Calculated properties

Formula; System; Method; Remark; Result
Co_6 cluster on the bare buckled-dimer Si(100) surface in its p(2×2) cell; lowest total energy among the structures sampled, no cluster-surface reaction; r2SCAN+rVV10; "this method missed its lab check; an atom lies within the surface; a larger cell may hold a lower, longer shape; rests on an intact structure that is metastable against reacting with the surface; the reference is hcp Co, though this method puts fcc lower"; energy per atom relative to the bulk metal 0.66 eV
Co_4 on TiN(111) with the next N plane completely substituted by F; lowest total energy among the structures sampled, no cluster-surface reaction; r2SCAN+rVV10; "this method missed its lab check; rests on an intact structure that is metastable against reacting with the surface; an idealized termination; the reference is hcp Co, though this method puts fcc lower"; energy per atom relative to the bulk metal 2.87 eV
a 6-atom Ru cluster on bare monoclinic ZrO2(-111); lowest form found, unreacted with the surface; r2SCAN+rVV10; "this method missed its lab check; the program warned about an electronic state"; "energy per atom relative to the bulk metal 2.34 eV; binding energy per atom against free atoms (positive if bound) 4.33 eV; energy to split into adsorbed clusters of 4 and 2 atoms 3.15 eV; energy to split into adsorbed clusters of 3 and 3 atoms 3.70 eV"
Pt_3/m-HfO2(-111) (clean surface); lowest total energy among the structures sampled, no cluster-surface reaction; rev-vdW-DF2; the same calculation in r2SCAN+rVV10 missed its lab check; energy per atom relative to the bulk metal 1.79 eV
a 2-atom Pt cluster on bare Ge(100), with buckled dimers (p(2×2)); lowest form found, including any reaction with the surface; r2SCAN+rVV10; "this method missed its lab check; may include a change of the surface itself; it reacts with the surface, and a lower structure may well be missing"; "energy per atom relative to the bulk metal 0.26 eV; binding energy per atom against free atoms (positive if bound) 5.85 eV"
3-atom ruthenium cluster on the α-cristobalite SiO2(101) surface functionalized with 4.9 NH2 groups per nm²; lowest total energy among the structures sampled, no cluster-surface reaction; rev-vdW-DF2; "the same calculation in r2SCAN+rVV10 missed its lab check; may include a change of the surface itself; rests on an intact structure that is metastable against reacting with the surface; a cluster changed between flat and heaped in this method; the surface is metastable, as it has a lower form"; "energy per atom relative to the bulk metal 3.88 eV; binding energy per atom against free atoms (positive if bound) 3.28 eV"
a 2-atom Cu cluster on bare C54-TiSi2(001); lowest form found, including any reaction with the surface; r2SCAN+rVV10; "this method missed its lab check; it reacts with the surface, and a lower structure may well be missing; the thin slab distorts; the surface is metastable, as it has a lower form"; "energy per atom relative to the bulk metal 0.04 eV; binding energy per atom against free atoms (positive if bound) 4.10 eV"
Ru3 on S-deficient monolayer MoS2 (freestanding, one S vacancy per 16 top S sites); lowest total energy among the structures sampled, no cluster-surface reaction; DFT-PBEsol; the same calculation in r2SCAN+rVV10 missed its lab check; "energy per atom relative to the bulk metal 2.34 eV; binding energy per atom against free atoms (positive if bound) 5.43 eV"
5-atom Mo cluster on the bare RuO2(110) surface; lowest total energy among the structures sampled, no cluster-surface reaction; DFT-PBEsol; "the same calculation in r2SCAN+rVV10 missed its lab check; a larger cell may hold a lower, longer shape; rests on an intact structure that is metastable against reacting with the surface; the slab's magnetism may be an artefact"; "energy per atom relative to the bulk metal 0.76 eV; binding energy per atom against free atoms (positive if bound) 6.36 eV"
3-atom Au nanocluster on a single-layer 1T-HfS2 nanosheet; lowest total energy among the structures sampled, no cluster-surface reaction; DFT-PBEsol; the same calculation in r2SCAN+rVV10 missed its lab check; "energy per atom relative to the bulk metal 1.41 eV; binding energy per atom against free atoms (positive if bound) 2.32 eV"
cobalt cluster (n = 5) on a monolayer WS2 support; lowest total energy among the structures sampled, no cluster-surface reaction; r2SCAN+rVV10; "this method missed its lab check; the reference is hcp Co, though this method puts fcc lower"; energy per atom relative to the bulk metal 2.11 eV
2-atom Ru nanocluster on β-Si3N4(10-10) whose surface holds 4.5 NH2 and 4.5 NH per nm²; lowest total energy among the structures sampled, no cluster-surface reaction; rev-vdW-DF2; "the same calculation in r2SCAN+rVV10 missed its lab check; a lower flat form between the capping groups may have been missed"; "energy per atom relative to the bulk metal 4.13 eV; binding energy per atom against free atoms (positive if bound) 3.03 eV"
3-atom Co cluster on the Co(0001) surface; lowest total energy among the structures sampled, no cluster-surface reaction; r2SCAN+rVV10; "this method missed its lab check; the reference is hcp Co, though this method puts fcc lower"; energy per atom relative to the bulk metal 0.73 eV
a 4-atom Au cluster on Ru(0001), with a full layer of H in fcc hollows; lowest form found, unreacted with the surface; DFT-PBEsol; the same calculation in r2SCAN+rVV10 missed its lab check; "energy per atom relative to the bulk metal 0.81 eV; binding energy per atom against free atoms (positive if bound) 2.93 eV"
3-atom Co cluster on the bare GaN(10-10) surface; lowest total energy among the structures sampled, no cluster-surface reaction; r2SCAN+rVV10; "this method missed its lab check; a much lower form may have been missed; the reference is hcp Co, though this method puts fcc lower"; energy per atom relative to the bulk metal 1.53 eV
Pd6/Cu(111); lowest total energy among the structures sampled, no cluster-surface reaction; r2SCAN+rVV10; "this method missed its lab check; a larger cell may hold a lower, longer shape; this method wrongly makes the bulk metal magnetic"; energy per atom relative to the bulk metal 0.40 eV
Ru_6 on α-Al2O3(0001) with 15.3 μ-OH per nm² (hydroxylated surface); lowest total energy among the structures sampled, no cluster-surface reaction; r2SCAN+rVV10; this method missed its lab check; "energy per atom relative to the bulk metal 2.96 eV; binding energy per atom against free atoms (positive if bound) 3.71 eV; energy to split into adsorbed clusters of 4 and 2 atoms 5.13 eV; energy to split into adsorbed clusters of 3 and 3 atoms 5.28 eV"
tantalum cluster (n = 3) on a monolayer WSe2 support; lowest total energy among the structures sampled, no cluster-surface reaction; DFT-PBEsol; the same calculation in r2SCAN+rVV10 missed its lab check; "energy per atom relative to the bulk metal 3.89 eV; binding energy per atom against free atoms (positive if bound) 5.04 eV"
3-atom Ru cluster on the bare IrO2(110) surface; lowest total energy among the structures sampled, no cluster-surface reaction; RPBE; "the same calculation in r2SCAN+rVV10 missed its lab check; the thin slab distorts"; "energy per atom relative to the bulk metal 1.72 eV; binding energy per atom against free atoms (positive if bound) 4.26 eV"
iridium cluster (n = 5) on a monolayer MoSe2 support; lowest total energy among the structures sampled, no cluster-surface reaction; DFT-PBEsol; the same calculation in r2SCAN+rVV10 missed its lab check; "energy per atom relative to the bulk metal 3.08 eV; binding energy per atom against free atoms (positive if bound) 5.30 eV"
2-atom Co cluster on the bare MgO(100) surface; lowest total energy among the structures sampled, no cluster-surface reaction; r2SCAN+rVV10; "this method missed its lab check; the reference is hcp Co, though this method puts fcc lower"; energy per atom relative to the bulk metal 2.84 eV